Computed values

Compound & Symmetry & Theory & Result \\
\hline
manganese cobalt gallium nitride (Mn$_2$CoGaN) & C2/m & DFT (r2SCAN) & worst-axis resistivity scaling figure of merit ρ$_0$ × λ 37.9 ×10⁻¹⁶ Ω m² \\
barium nickel copper silicide (BaNiCuSi) & P-6m2 & DFT (r2SCAN) & worst-axis resistivity scaling figure of merit ρ$_0$ × λ 82.6 ×10⁻¹⁶ Ω m² \\
ordered Sr$_{0.5}$Ca$_{0.5}$Sb$_2$ & Pm & r2SCAN+rVV10 & worst-axis resistivity scaling figure of merit ρ$_0$ × λ 310 ×10⁻¹⁶ Ω m² \\
bismuth zinc fluoride (BiZnF$_6$) & R-3 & DFT (r2SCAN) & worst-axis resistivity scaling figure of merit ρ$_0$ × λ 39.6 ×10⁻¹⁶ Ω m² \\
Pd-Ag-Au compound PdAg$_4$Au & C2/m & DFT (r2SCAN) & worst-axis resistivity scaling figure of merit ρ$_0$ × λ 13.2 ×10⁻¹⁶ Ω m² \\
nickel scandium sulfide (NiSc$_6$S$_4$) & Cmcm & DFT (r2SCAN) & worst-axis resistivity scaling figure of merit ρ$_0$ × λ 38.3 ×10⁻¹⁶ Ω m² \\
Y-Pd compound YPd$_4$ & Imma & DFT (r2SCAN) & worst-axis resistivity scaling figure of merit ρ$_0$ × λ 25.7 ×10⁻¹⁶ Ω m² \\
Pt-Au-Zn compound PtAuZn & P2/m & DFT (r2SCAN) & worst-axis resistivity scaling figure of merit ρ$_0$ × λ 17.2 ×10⁻¹⁶ Ω m² \\
Zr-Hg compound ZrHg & P4/mmm & DFT (r2SCAN) & worst-axis resistivity scaling figure of merit ρ$_0$ × λ 23.5 ×10⁻¹⁶ Ω m² \\
Zr-Cr-Zn compound Zr$_2$CrZn & P4/mmm & DFT (r2SCAN) & worst-axis resistivity scaling figure of merit ρ$_0$ × λ 28.4 ×10⁻¹⁶ Ω m²; spin polarization of the current -38 % \\
Pd-In-Sn compound Pd$_8$In$_2$Sn & C2/m & DFT (r2SCAN) & worst-axis resistivity scaling figure of merit ρ$_0$ × λ 12.2 ×10⁻¹⁶ Ω m² \\
Au-Zn compound Au$_2$Zn & Immm & DFT (r2SCAN) & worst-axis resistivity scaling figure of merit ρ$_0$ × λ 9.51 ×10⁻¹⁶ Ω m² \\
Sr2Ni2Cu & Immm & DFT (r2SCAN) & worst-axis resistivity scaling figure of merit ρ$_0$ × λ 30.2 ×10⁻¹⁶ Ω m² \\
Pd-Ag-Al compound Pd$_4$AgAl & P4/mmm & DFT (r2SCAN) & worst-axis resistivity scaling figure of merit ρ$_0$ × λ 12.8 ×10⁻¹⁶ Ω m² \\
Y-Pt-Ga compound YPtGa$_5$ & P4/mmm & DFT (r2SCAN) & worst-axis resistivity scaling figure of merit ρ$_0$ × λ 21.6 ×10⁻¹⁶ Ω m² \\
barium strontium gallium germanide (BaSr$_2$Ga$_2$Ge$_2$) & Immm & DFT (r2SCAN) & worst-axis resistivity scaling figure of merit ρ$_0$ × λ 313 ×10⁻¹⁶ Ω m² \\
Y-Co-Ga compound Y$_5$Co$_5$Ga & Cmcm & DFT (r2SCAN) & worst-axis resistivity scaling figure of merit ρ$_0$ × λ 94.2 ×10⁻¹⁶ Ω m² \\
hexagonal C2CuHf4Sn & P-6m2 & DFT (r2SCAN) & worst-axis resistivity scaling figure of merit ρ$_0$ × λ 22.4 ×10⁻¹⁶ Ω m² \\
ordered Sn$_3$AsTe$_{1.5}$S$_{0.5}$ & C2/m & r2SCAN+rVV10 & worst-axis resistivity scaling figure of merit ρ$_0$ × λ 24.6 ×10⁻¹⁶ Ω m² \\
Ta-V compound TaV$_5$ & P6$_3$/mmc & DFT (r2SCAN) & worst-axis resistivity scaling figure of merit ρ$_0$ × λ 17.6 ×10⁻¹⁶ Ω m² \\
Cu8Al2Si & C2/m & DFT (r2SCAN) & worst-axis resistivity scaling figure of merit ρ$_0$ × λ 10.7 ×10⁻¹⁶ Ω m² \\
Ni-Ti-Sn compound Ni$_2$TiSn & P6$_3$/mmc & DFT (r2SCAN) & worst-axis resistivity scaling figure of merit ρ$_0$ × λ 21.8 ×10⁻¹⁶ Ω m² \\
Ti-Cu-Au compound Ti$_4$Cu$_3$Au & P4mm & DFT (r2SCAN) & worst-axis resistivity scaling figure of merit ρ$_0$ × λ 20.6 ×10⁻¹⁶ Ω m² \\
Au-Sn compound Au$_8$Sn & Immm & DFT (r2SCAN) & worst-axis resistivity scaling figure of merit ρ$_0$ × λ 11.8 ×10⁻¹⁶ Ω m² \\
Y3Pd4Ge4 & Immm & DFT (r2SCAN) & worst-axis resistivity scaling figure of merit ρ$_0$ × λ 25.1 ×10⁻¹⁶ Ω m² \\
Sr-Au-Ga compound SrAu$_{11}$Ga & C2/m & DFT (r2SCAN) & worst-axis resistivity scaling figure of merit ρ$_0$ × λ 22.1 ×10⁻¹⁶ Ω m² \\
cesium nickel technetium oxide (CsNiTc$_2$O$_8$) & P-1 & r2SCAN+U & worst-axis resistivity scaling figure of merit ρ$_0$ × λ 619 ×10⁻¹⁶ Ω m²; spin polarization of the current -100 % \\
Ba-Pd-Ag compound Ba$_5$Pd$_2$Ag & I4/mcm & DFT (r2SCAN) & worst-axis resistivity scaling figure of merit ρ$_0$ × λ 68.0 ×10⁻¹⁶ Ω m² \\
PSZr$_2$ & R3m & DFT (r2SCAN) & worst-axis resistivity scaling figure of merit ρ$_0$ × λ 14.2 ×10⁻¹⁶ Ω m² \\
lanthanum nickel silicide (LaNi$_8$Si$_3$) & C2/c & DFT (r2SCAN) & worst-axis resistivity scaling figure of merit ρ$_0$ × λ 26.2 ×10⁻¹⁶ Ω m² \\
La2IrPd3Si4 & P-4m2 & DFT (r2SCAN) & worst-axis resistivity scaling figure of merit ρ$_0$ × λ 67.4 ×10⁻¹⁶ Ω m² \\
Ba$_2$Ge$_2$Si & C2/m & DFT (r2SCAN) & worst-axis resistivity scaling figure of merit ρ$_0$ × λ 120 ×10⁻¹⁶ Ω m² \\